GGA-PBE predicts that cubic BaTaO3 in Pm-3m, #221 has a compression modulus of 177 GPa.
GGA-PBE predicts that the neutral point defect v_O (next to 1 Ti) in tetragonal ordered PbHf0.5Ti0.5O3 in I4mm, #107 (30-atom cell, from the pure elements) has a formation enthalpy of 4.98 eV.
vdW-DF2 predicts that TiPtSe4 in C2/m has a density of states within about 0.4 eV of the Fermi energy of 0.378 states/eV per atom.
HSE predicts that a sheet of As4Se5S has an ionization potential of 6.16 eV.
r²SCAN gives a (001)-oriented surface of tetragonal AuO2 (gold dioxide) in I4_1/amd, #141 (11.8 Å film) (remark: doubtful: it includes the strain energy of another functional's geometry) a surface formation energy of 1.54 J/m2.
GGA-PBEsol predicts that Cl substituting for C in Zr2CSn MAX phase in P63/mmc (1 in 8) has a density of states within about 0.4 eV of the Fermi energy of 0.382 states/eV per atom.
LDA predicts that a (010)-oriented film of ordered Ni2Ge0.5Si0.5 (about 10 Å thick (on the ordered crystal's own axes)) has a WF of 4.88 eV.
LDA gives a (010)-oriented surface of monoclinic IrAl3 in C2/m, #12 (4.4 Å film) a density of states within about 0.2 eV of the Fermi energy of 0.709 states/eV per atom.